Simulation summary

1. L12 SnNi₃ (Pm3̄m), biaxial ε_∥ = +1%, (001) plane: PBEsol+SOC (remark: doubtful: the average over energy may be far from the value at the Fermi level itself, and can even change the other way) N(E) within ~0.2 eV of E_F 0.700 states/eV per atom
2. ZnRhCa₂O₆ (C2/m), under an applied pressure of 10 GPa: r2SCAN (remark: doubtful: two programs disagree under PBEsol) cell parameter along the b axis 5.318 angstrom